Computed values

When an O atom (bonded to 1 In and 2 Ga; 3.58 Å from the defect) at interstitial H (charge -1; as a hydroxyl; nearest metals In at 2.5 Å, In at 2.7 Å, Zn at 2.7 Å, In at 2.7 Å and In at 2.9 Å) in underdense amorphous InGaZnO₄ of density 5.53 g/cm³ is calculated with DFT (r2SCAN) (remark: such values missed their lab check; a learned potential made the glass; metals trap two of the electrons, and in HSE06 such forms are almost never as stable as charge +1; includes a lasting rearrangement of the glass), the ¹⁷O quadrupolar coupling constant C_Q is 5.34 MHz and the EFG asymmetry parameter η is 0.41.